SrPb2SiCl2 (space group Immm); r²SCAN+rVV10; lattice constant a 4.244 Å; lattice constant b 6.465 Å; lattice constant c 13.48 Å; density 5.397 g/cm³; mean distance to the nearest neighbour 2.840 Å
tetragonal Ti4CuZn (space group P4/mmm, No. 123); r2SCAN; lattice constant a 2.952 Å; lattice constant c 10.77 Å; density 5.671 g/cm³; mean distance to the nearest neighbour 2.723 Å; mean distance from Cu to its 12 nearest neighbours 2.779 Å